Q: What does r2SCAN+rVV10 with HSE06 band edges give for the TaC(100)/SnS monolayer contact (remark: the sheet didn't stay whole; this method failed a lab check: a barrier's change between two contacts, against spectra)?
A: The n-type Schottky barrier is 0.520 eV and the p-type Schottky barrier is 1.62 eV.